Calculated properties

Formula	Symmetry	Functional	Energy of formation [eV per atom]
CCa2Hg2Se	No. 174	PET-OMat-S (machine-learned potential)	-0.10